4H-silicon carbide (P6₃mc, No. 186), boron substituting for silicon paired with antisite carbon on the silicon sublattice, 4H polytype, charge 0, spin 1/2, on the quasi-cubic site of Si and the quasi-cubic site of Si, about C1 symmetry, nucleus: C with 1 C at 1.57 Å and 2 Si at 1.90 to 1.92 Å, with the most spin
functional: HSE
A(¹³C) principal value (smallest in magnitude): 33.2 MHz
principal ¹³C hyperfine coupling constant of intermediate magnitude: 34.8 MHz
¹³C hyperfine tensor eigenvalue with the largest absolute value: 217 MHz
core polarisation term of the ¹³C isotropic HFCC: -71.2 MHz

cubic diamond (carbon), scandium on a lattice site, charge 0, spin 1/2, about Cs symmetry, nucleus: C with 3 C at 1.46 to 1.51 Å and 1 Sc at 1.86 Å, with the most spin, mean of 2 alike
functional: HSE
A(¹³C) principal value (smallest in magnitude): 6.25 MHz
principal ¹³C hyperfine coupling constant of intermediate magnitude: 6.50 MHz
¹³C hyperfine tensor eigenvalue with the largest absolute value: 127 MHz
core polarisation term of the ¹³C isotropic HFCC: -48.2 MHz

h-boron nitride, carbon substituting for boron paired with magnesium substituting for boron, at the measured lattice, charge -1, spin 1/2, about C1 symmetry, nucleus: C with 3 N at 1.33 to 1.43 Å, part of the defect and with the most spin
functional: HSE
remark: this charge is never the stable one
A(¹³C) principal value (smallest in magnitude): 30.2 MHz
principal ¹³C hyperfine coupling constant of intermediate magnitude: 30.6 MHz
¹³C hyperfine tensor eigenvalue with the largest absolute value: 198 MHz
core polarisation term of the ¹³C isotropic HFCC: -68.1 MHz

wurtzite AlN (P63mc), C on N's site next to O on N's site, charge -1, spin 1/2, about Cs symmetry, nucleus: C with 4 Al at 1.89 to 1.90 Å, part of the defect, 3.57 Å from the atom with the most spin
functional: HSE
remark: this charge is never the stable one; rough, as it's sensitive to the k-mesh
A(¹³C) principal value (smallest in magnitude): 5.01 MHz
principal ¹³C hyperfine coupling constant of intermediate magnitude: 5.11 MHz
¹³C hyperfine tensor eigenvalue with the largest absolute value: 6.72 MHz
core polarisation term of the ¹³C isotropic HFCC: -0.09 MHz

alpha-quartz silica, carbon substituting for silicon paired with the lithium interstitial, charge 0, spin 1/2, about C1 symmetry, nucleus: C with 3 O at 1.32 to 1.40 Å, part of the defect and with the most spin
functional: HSE
A(¹³C) principal value (smallest in magnitude): 399 MHz
principal ¹³C hyperfine coupling constant of intermediate magnitude: 399 MHz
¹³C hyperfine tensor eigenvalue with the largest absolute value: 615 MHz
core polarisation term of the ¹³C isotropic HFCC: -73.8 MHz

baddeleyite (zirconium dioxide), carbon substituting for oxygen paired with carbon substituting for oxygen, charge -1, spin 1/2, on the O site with 4 Zr at a mean 2.21 Å and the O site with 3 Zr at a mean 2.09 Å, about C1 symmetry, nucleus: C with 1 C at 1.44 Å and 3 Zr at 2.17 to 2.26 Å, part of the defect and with the most spin
functional: HSE
remark: this charge is never the stable one
A(¹³C) principal value (smallest in magnitude): -8.76 MHz
principal ¹³C hyperfine coupling constant of intermediate magnitude: -9.76 MHz
¹³C hyperfine tensor eigenvalue with the largest absolute value: 76.6 MHz
core polarisation term of the ¹³C isotropic HFCC: -32.6 MHz

c-indium(III) oxide, carbon substituting for oxygen paired with tin substituting for indium, charge 0, spin 1/2, on the In site with 6 O at a mean 2.18 Å, about C1 symmetry, nucleus: C with 1 Sn at 2.12 Å and 3 In at 2.15 to 2.40 Å, part of the defect and with the most spin
functional: HSE
A(¹³C) principal value (smallest in magnitude): -0.32 MHz
principal ¹³C hyperfine coupling constant of intermediate magnitude: 0.64 MHz
¹³C hyperfine tensor eigenvalue with the largest absolute value: 174 MHz
core polarisation term of the ¹³C isotropic HFCC: -68.8 MHz